We ran LDA on CaMnCr$_4$Se$_8$ in F$\bar{4}$3m and found that its largest local magnetic moment (spin contribution) is 4.622 Bohr magnetons.